Computed values

formula & symmetry & method & ħω_p,a [eV] & ωp (E ∥ b) [eV] & c-axis plasma frequency [eV] \\
\hline
CrB-type YSi & Cmcm & r²SCAN & 2.0 & 2.8 & 5.5 \\